Computed values

compound & symmetry & case & theory & result \\
\hline
monoclinic ordered MoS$_{0.25}$Se$_{1.75}$ & Cm, #8 & ε$_{biax}$ = +2.4% in the (100) plane & LDA & average electron effective mass 0.71 m0 \\
orthorhombic Ga$_{6}$NP$_{5}$ & C222, #21 & - & GLLB-SC & harmonic mean of the directional hole effective masses 0.256 m0 \\